Calculated properties

The initial uptake of HfCl4 with no inhibitor on clean Ta(110) compared with amorphous SiO2 with an OH density of 4.1 nm⁻² (precursor partial pressure 10 Pa) was studied in transition-state theory on rev-vdW-DF2//r2SCAN+rVV10 (no better than guessing on published processes) (remark: this method missed its lab check on sticking probabilities; first steps on ideal surfaces, not a film's selectivity; one patch of a glass that a learned potential made; the slab has a lower form; this approach missed its lab check on selectivity; uptake on Ta(110) may be too high), where its log10 uptake rate on Ta(110) minus log10 uptake rate on SiO2 at 150 °C equals 0.1, its log10 uptake rate on Ta(110) minus log10 uptake rate on SiO2 at 250 °C equals 0.4 and its log10 uptake rate on Ta(110) minus log10 uptake rate on SiO2 at 350 °C equals 1.0.

An O atom (neighbours Zn at 1.99 Å (which has 4 O), In at 2.05 Å (4 O), In at 2.12 Å (5 O), Zn at 2.12 Å (4 O); 3.0 Å from the defect) at an O vacancy (charge 0; the missing O was bonded to 1 In, 1 Ga and 1 Zn; nearest metals Ga at 1.6 Å, Zn at 1.6 Å, In at 2.0 Å, In at 3.5 Å and Ga at 3.6 Å) in amorphous In-Ga-Zn oxide (In:Ga:Zn = 2:1:2) was studied in LAK ΔSCF on r2SCAN geometries (remark: not checked against measurements; a learned potential made the glass), where its O 1s core-level shift (CLS) from the mean O binding energy in the pristine film equals -0.32 eV.

Within optB88-vdW//r2SCAN+rVV10, the reaction SiH(NMe2)3 → Si(NMe2)3* + H* (SiH(NMe2)3 = tris(dimethylamino)silane) at a full inhibitor layer of (dimethylamino)trimethylsilane (bound by SiMe3(NMe2) → SiC5H14N* + ½ H2; 1.9 per nm²) on clean Ru(0001) (A = 1.57 nm² per cell) (remark: not checked against measurements; the inhibitors move aside, over an unknown barrier) is found to have a reaction energy from the separated reactants to the adsorbed products of -0.98 eV.

Within hybrid DFT (HSE06), the •Si≡O3 defect near the interface of SiO2 on Si-strained Si0.75Ge0.25(001) (3.6 Å into the amorphous SiO2 from interface 2, total charge 0, reaction: Si-H + HF → Si-F + H2) (remark: one path at one site in one model; the products have a lower arrangement; not checked against measurements) is found to have an E_a,rev of 2.58 eV and a total-energy change from initial to final state of -0.85 eV.

Within rev-vdW-DF2, the reaction Al(CH3CH(CH2)CH3)I2* → Al(CH3CH(CH2)CH3)I* + I* on Al-terminated θ-CuAl2(001) (remark: this method missed its lab check) is found to have a forward activation barrier from the adsorbed reactant of 0.18 eV and an apparent activation energy relative to the gas-phase reactant of -1.92 eV.

Within r2SCAN+rVV10, an m-HfO2 (-101) slab in vacuum (P21/c, 8 cation layers) (2 H2O adsorbed on each surface per 35 Å² cell) (remark: not checked against measurements) is found to have an average metal–oxygen bond distance for surface O bonded to 3 cations of 2.09 Å, a Bader partial charge averaged over surface oxygen atoms bridging 3 cations of -1.31 e, an average bond length d_avg between surface OH and its 1 coordinating cation of 2.00 Å, an average Bader charge of surface OH bonded to 1 cation of -0.68 e, a mean cation–OH bond distance for 2-fold coordinated OH at the surface of 2.23 Å and a mean Bader charge of surface μ_2-OH of -0.69 e.

the reactant complex of the gas-phase oxidative addition Ru(tmm)(CO)2 + SiH2Cl2 → Ru(SiH2Cl)(tmm)Cl(CO)2 (singlet; tmm: trimethylenemethane) was studied in PW6B95-D3(BJ)//ωB97X-D3(BJ) (remark: not checked against measurements), where its ΔH(298 K) relative to separated reactants equals -120.6 kJ mol⁻¹.

Within ωB97M-V//ωB97X-D3(BJ), formation of the Se(OH)⁻ product ion from gas-phase Se(OH)2⁻ by OH loss (remark: not checked against measurements) is found to have a 0 K dissociation energy of 1.77 eV.

the gas-phase dissociative ionization e⁻ + FeH2 → FeH + H⁺ + 2 e⁻ was studied in B2GP-PLYP-D3(BJ)//ωB97X-D3(BJ) (remark: not checked against measurements; spin-contaminated), where its minimum energy thermochemically required for the reaction at 0 K equals 16.65 eV.

Within DFT (r2SCAN), Sb on Si's site in zinc-blende GeSi (space group F-43m) (ordered model, charge +1) is found to have an off-centre shift of antimony relative to the lattice site of 0.00 Å.

Ni_6 on the α-cristobalite SiO2(101) surface, surface F concentration 4.9 nm⁻² (prior to any reaction with the substrate) was studied in r2SCAN+rVV10 (remark: this method missed its lab check; rests on an intact structure that is metastable against reacting with the surface; the flat form isn't level), where its energy of the heaped or upright form less the flat-lying form equals -1.43 eV.

the loss of Cl⁻ from NiCl2(NH3) on gas-phase electron attachment to leave neutral NiCl(NH3) was studied in B2GP-PLYP-D3(BJ)//ωB97X-D3(BJ) (remark: not checked against measurements), where its minimum energy thermochemically required for the reaction at 0 K equals -0.74 eV.

a vacant O site near the interface of (001)-oriented monoclinic ZrO2 on amorphous SiO2 (0.6 Å into the amorphous SiO2 from interface 1, at a site bonded to 1 Si + 1 Zr, Fermi level at the VBM of monoclinic ZrO2, against O2 molecules) was studied in DFT (r2SCAN) (remark: one site in one model; not checked against measurements), where its formation energy, charge state +2 equals -1.52 eV, its formation energy, charge state +1 equals 2.20 eV, its formation energy, charge state 0 equals 5.38 eV and its formation energy, charge state -1 equals 9.64 eV.

wurtzite-type Al0.75Sc0.25N with yttrium substituted on 16.7% of the cation sites ((0001) thin film, in-plane biaxial strain -3%, one Al28Sc12Y8N48 quasirandom supercell, homogeneous ferroelectric switching along the path through the planar h-BN-like configuration) was studied in HSE06 on r2SCAN+rVV10 geometries, where its calculated electronic band gap (at the transition state) equals 2.45 eV.

An O atom (bonded to 2 In, 1 Ga and 1 Zn; 3.27 Å from the defect) at interstitial H (charge +1; as a hydroxyl; nearest metals Ga at 2.5 Å, Ga at 2.6 Å, In at 2.6 Å, In at 2.7 Å and In at 2.7 Å) in melt-quenched amorphous InGaZnO4 (quench rate 3 K/ps) was studied in LAK on r2SCAN geometries (remark: such values missed their lab check; a learned potential made the glass), where its ¹⁷O NMR quadrupolar coupling parameter C_Q equals 2.35 MHz.

Within DD-RSH-CAM, Si on P's site in zinc-blende GaP (space group F-43m) (remark: this method missed its lab check) is found to have a (0/-) thermodynamic transition level above the valence band edge of 0.43 eV and a (0/-) thermodynamic transition level below the conduction band edge of 1.88 eV. In experiments on GaP (F-43m), the defect level above the valence band is 204 meV (for Si, acceptor, P site, ground state) and the defect level above the valence band is 0.203 eV (for Si, acceptor, P site, optical or Hall).